Computed values

Calculations on thermal ALD of Mo on Mo(321) using Cp2MoH2 followed by N2H4 (doses: 10 Pa for 2 s then 100 Pa for 10 s, with 5 s purges) with a mean-field microkinetic model on rev-vdW-DF2 (worse than guessing on published processes) (remark: this model missed its lab check; every site acts as a step edge in the model; the precursor already loosens a ligand as it lands; the model has no sink for the precursor's carbon, so any that stays limits growth; saturation is unsure, as dense layers rebuild the surface; self-limited growth, with solid C favoured) yield a net Mo growth per cycle (400 °C) of 0.24 atoms/nm².
With a mean-field microkinetic model on optB88-vdW//rev-vdW-DF2 (worse than guessing on published processes), we obtain for thermal ALD of Mo3Si on Si-terminated Mo3Si(110) from MoO2Br2, then SiHCl3, then H2 (doses: 10 Pa for 2 s then 100 Pa for 10 s then 100 Pa for 10 s, with 5 s purges) (remark: this model missed its lab check; some by-products' volatility is assumed; saturation is unsure, as dense layers rebuild the surface; no growth of Mo3Si, with solid SiO2 favoured; that may be false, as this functional puts deposition too far uphill) a net Mo growth per cycle (100 °C) of 0.00 atoms/nm², a net Si growth per cycle (100 °C) of 0.00 atoms/nm², a net Mo growth per cycle (200 °C) of 0.013 atoms/nm² and a net Si growth per cycle (200 °C) of 0.027 atoms/nm².
Calculations on thermal AB-cycle ALD of MoSi2 (A = MoF6, B = SiH3CH3) on Si-terminated tetragonal MoSi2(112) (doses: 10 Pa for 2 s then 100 Pa for 10 s, with 5 s purges) with a mean-field microkinetic model on optB88-vdW//rev-vdW-DF2 (worse than guessing on published processes) (remark: this model missed its lab check; some by-products' volatility is assumed; saturation is unsure, as dense layers rebuild the surface; self-limited growth, off the film's composition; the amount may depend on the film's assumed reach) yield a net Mo growth per cycle (300 °C) of 2.1 atoms/nm² and a net Si growth per cycle (300 °C) of 2.1 atoms/nm².